{"compound": "Ti3TaGe4Si4", "space_group": "C2", "method": "SCAN", "remark": "doubtful: it includes the strain energy of another functional's geometry", "formation energy from the elements [eV/atom]": -0.46}